Simulation summary

According to DFT (r2SCAN), Ca2RuH6 (space group Fm-3m) has a mean energy to give off all its H2 of 2.14 eV per molecule and a mass that it can give off as H2 of 3.23 %. At the DFT (r2SCAN) level, AuBe5-type HfNi5 shows a bulk modulus of 205 GPa. At the evGW0 from r2SCAN level, monoclinic C6H8N10 (space group P21/c) shows a least direct gap by evGW0 of 5.70 eV. According to DFT (r2SCAN), cubic La12Ni6Zn(111) (space group Im-3) (ISPIN = 1) has a work function of 2.9 eV. According to hybrid DFT (HSE06), monoclinic Ba4FeNbO8 (space group P21/c) has a calculated band gap of 4.1 eV. At the anisotropic Eliashberg theory in PBEsol level, orthorhombic Ca3Pd4P4 (space group Pmmm) shows a superconducting temperature by anisotropic Eliashberg theory of 0.2 K. At the PBEsol+DMFT at 600 K with a fixed double counting, paramagnetic level, Th6Mn23-type Hf6Co23 shows a paramagnet's gap by DMFT of 0.0 eV, a largest instantaneous local moment along one axis by DMFT of 1.80 μB and a paramagnet's largest lasting local moment along one axis by DMFT of 1.39 μB. According to hybrid DFT (HSE06), double perovskite La2MgGeO6 has a calculated least direct gap of 6.24 eV, a density of 6.69 g/cm³ and an energy above competing phases of 3 meV/atom. According to r2SCANh, tetragonal Cs2CuMnCl6 (space group I4/mmm) (remark: the magnetic order is undecided) has a largest atomic moment of 4.31 μB, a magnetisation of 0.18 T and a lead of parallel spins over the best other order of 0.0 meV per magnetic atom. According to r2SCAN+U, triclinic Cu3ZnV4O14 (space group P1) has a bulk modulus of 73 GPa. According to diffusion Monte Carlo on cohesion (with LDA's fixed nodes, against r2SCAN), hieratite (K2SiF6) has a correction by diffusion Monte Carlo to the cohesive energy of 0.02 eV per atom. At the DFT (r2SCAN) level, rhombohedral K4CdAs2 (space group R-3m) shows an electronic permittivity by r2SCAN of 4.74. At the DFT (r2SCAN) level, monoclinic ZrNi3P2 (space group C2/m) shows a net moment of 0.0 μB per atom. According to diffusion Monte Carlo on cohesion (with LDA's fixed nodes), Si3P4 (space group I-42m) has a cohesive energy by diffusion Monte Carlo of 4.09 eV per atom. At the the relaxation of a second structure type (r2SCAN) level, tetragonal ZnBeSe2 (space group I-42d) shows a calculated functional's gap in the α-NaFeO2-type form of 0.00 eV. According to DFT (r2SCAN), double perovskite Ba2ZnWO6 has a net moment of 0.0 μB per atom.